Computed values

According to rev-vdW-DF2, a bilayer of α-In2Se3-type In2S3 (fourfold side down) on α-In2Se3-type In2S3 (fourfold side up) midway between AcBbA BcCaB and AcBbA CaAbC stacking (at -4% biaxial strain, sites lettered from the bottom, anions in capitals) (remark: not checked against measurements; a layer's own planes slip at some shifts, so it may keep its form only by symmetry) has an interlayer sliding energy measured from the AcBbA BcCaB registry of 15.12 meV per unit cell and a vertical distance between the nearest atomic planes of adjacent layers of 3.121 Å.